Calculated properties

crystal  space group  method  result
La3MgFe8  R3m  r²SCAN  spontaneous magnetization 0.98 T; electron spin polarisation at εF -57 %
MnCrS₄  C2/m, monoclinic  r2SCAN+rVV10  spontaneous magnetization 0.57 T; electron spin polarisation at εF 74 %
EuYAuTe₃  Cmcm, orthorhombic  r2SCAN+rVV10  spontaneous magnetization 0.46 T
FrNpF₆  R-3, rhombohedral  r²SCAN  spontaneous magnetization 0.15 T
Sr₂Rh₄GeSb₃  P-4m2, tetragonal  r²SCAN  spontaneous magnetization 0.020 T; electron spin polarisation at εF 14 %
BaGaF₆  R-3m, rhombohedral  r²SCAN  spontaneous magnetization 0.10 T; electron spin polarisation at εF -100 %
Yb2O3  Ia-3  r²SCAN  spontaneous magnetization 0.17 T
Rb₂Eu(CO₃)₂  R-3m, rhombohedral  r²SCAN  spontaneous magnetization 0.47 T
CaLa₂Cu  P4mm, tetragonal  r²SCAN  spontaneous magnetization 0.056 T; electron spin polarisation at εF -8 %
K₂NaPuBr₆  P2₁/c, monoclinic  r2SCAN+rVV10  spontaneous magnetization 0.18 T
BaPaAs₂  R-3m, rhombohedral  r2SCAN+rVV10  spontaneous magnetization 0.083 T; electron spin polarisation at εF 73 %
Y₄RhGa₃  Pmm2, orthorhombic  r²SCAN  spontaneous magnetization 0.048 T; electron spin polarisation at εF 11 %
Ta₆MnSn₂  P-62m, hexagonal  r²SCAN  spontaneous magnetization 0.056 T; electron spin polarisation at εF 5 %
Sc₂FeNiGa₄  Amm2, orthorhombic  r²SCAN  spontaneous magnetization 0.20 T; electron spin polarisation at εF -26 %
Ba8Ni6N7  C2/c  r²SCAN  spontaneous magnetization 0.026 T
TlV₂(P₂O₇)₂  P-1, triclinic  r2SCAN+U  spontaneous magnetization 0.13 T